DFT-HSE06 gives CsLaCdTe3 (Cmcm) (+1.5% uniaxial strain along [100], other dimensions held) a mean distance to the nearest neighbour of 3.095 Å, a shortest distance from Cd to its first shell of neighbours of 2.813 Å and a longest distance from Cd to its first shell of neighbours of 2.926 Å.
DFT-HSE06 gives half-Heusler TiPtGe (F-43m) (+1.5% uniaxial strain along [110], other dimensions held) a mean distance to the nearest neighbour of 2.573 Å, a shortest distance from Pt to its first shell of neighbours of 2.572 Å and a longest distance from Pt to its first shell of neighbours of 2.589 Å.
DFT-HSE06 predicts that rhombohedral Be3Zn4S5Se2 (R3m, #160) (shear strain of +4.5% between the [1-100] and [0001] directions) has a mean distance to the nearest neighbour of 2.227 Å, a shortest distance from Be to its first shell of neighbours of 2.085 Å and a longest distance from Be to its first shell of neighbours of 2.280 Å.
DFT-PBEsol predicts that tetragonal lutetium manganese iridium arsenide (Lu2MnIr4As3) (P-4m2, #115) (keeping the La2MnIr4As3 lattice) has a mean distance to the nearest neighbour of 2.587 Å and a mean distance from the Lu site to its 16 nearest neighbours of 3.245 Å.
DFT-r2SCAN gives monoclinic CdAlInS2Te2 (C2, #5) (keeping the CdAlGaS2Te2 lattice) a mean distance to the nearest neighbour of 2.422 Å and a mean distance from the In site to its 4 nearest neighbours of 2.619 Å.
DFT-r2SCAN predicts that trigonal VWSi2C4 (P3m1, #156) (keeping the NbWSi2C4 lattice) has a mean distance to the nearest neighbour of 1.945 Å and a mean distance from the V site to its 4 nearest neighbours of 1.980 Å.
DFT-PBEsol gives monoclinic BaTeF6 (C2, #5) (remark: doubtful) a mean distance to the nearest neighbour of 2.124 Å and a mean distance from the Te site to its 4 nearest neighbours of 1.975 Å.
DFT-r2SCAN predicts that cubic indium arsenide (Fm-3m, #225) (keeping the InSb lattice) has a mean distance to the nearest neighbour of 3.042 Å and a mean distance from the As site to its 6 nearest neighbours of 3.042 Å.
DFT-r2SCAN gives D019 WIr3 (shear strain of +2.25% between the [11-20] and [1-100] directions) a mean distance to the nearest neighbour of 2.712 Å, a shortest distance from Ir to its first shell of neighbours of 2.711 Å and a longest distance from Ir to its first shell of neighbours of 2.789 Å.
DFT-PBEsol gives orthorhombic lithium manganese nitride (LiMnN) (Pmn21, #31) (keeping the LiFeN lattice) a mean distance to the nearest neighbour of 1.860 Å and a mean distance from the Mn site to its 3 nearest neighbours of 1.835 Å.
DFT-r2SCAN predicts that tetragonal calcium tantalum oxide (CaTaO3) (I4/mcm, #140) (keeping the SrTaO3 lattice) has a mean distance to the nearest neighbour of 2.148 Å and a mean distance from the Ca site to its 12 nearest neighbours of 2.863 Å.
DFT-r2SCAN predicts that orthorhombic TiAg6Al6 intermetallic (Immm, #71) (keeping the TiCu6Al6 lattice) has a mean distance to the nearest neighbour of 2.500 Å and a mean distance from the Ag site to its 10 nearest neighbours of 2.565 Å.
DFT-r2SCAN predicts that famatinite (Cu3SbS4) ([001] axis strained by +1%, remaining dimensions unchanged) has a mean distance to the nearest neighbour of 2.315 Å, a shortest distance from Sb to its first shell of neighbours of 2.445 Å and a longest distance from Sb to its first shell of neighbours of 2.445 Å.
DFT-PBEsol predicts that tetragonal Na2Fe2OSe2 (I4/mmm, #139) (90-degree spiral spin configuration) has a mean distance to the nearest neighbour of 2.350 Å.
HSE06+D3 predicts that α-CF4 (C2/c) (at 2 GPa) has a mean distance to the nearest neighbour of 1.324 Å, a shortest distance from F to its first shell of neighbours of 1.323 Å and a longest distance from F to its first shell of neighbours of 1.324 Å.
DFT-r2SCAN predicts that an ultrathin sheet of Pt3S2Te2Se2 (biaxially strained in plane by -1%) has a mean distance to the nearest neighbour of 2.467 Å, a height between the outermost atoms of 3.353 Å, a shortest distance from Pt to its first shell of neighbours of 2.375 Å and a longest distance from Pt to its first shell of neighbours of 2.682 Å.